Simulation summary

compound & symmetry & functional & result \\
\hline
CoP4O11 & P21/c & r2SCAN+U shifted to the HSE06 gap & refractive index at 589 nm (along b) 1.57; refractive index at 589 nm (nearly perpendicular to the ab plane) 1.59; refractive index at 589 nm (at 7° from a) 1.61 \\
Ir3 Mg2 Si1 & Cmmm & DFT (r2SCAN) & volume 13.9 Å³/atom \\
Ba1 O5 Ru1 & R-3c & DFT (r2SCAN) & electrons per atom (filled shells, Ba 5p) 5.9; band centre from the valence band top (filled shells, Ba 5p) -10.08 eV; electrons per atom (filled shells, Ru 4d) 5.0; band centre from the valence band top (filled shells, Ru 4d) -5.52 eV; electrons per atom (filled shells, O 2p) 4.7; band centre from the valence band top (filled shells, O 2p) -2.07 eV \\
NiPd4Au & Pmmm & DFT (r2SCAN) & electrons per atom (filled shells, Ni 3d) 8.6; band centre from the Fermi level (filled shells, Ni 3d) -2.29 eV; electrons per atom (filled shells, Pd 4d) 9.4; band centre from the Fermi level (filled shells, Pd 4d) -2.48 eV; electrons per atom (filled shells, Au 5d) 9.7; band centre from the Fermi level (filled shells, Au 5d) -4.12 eV \\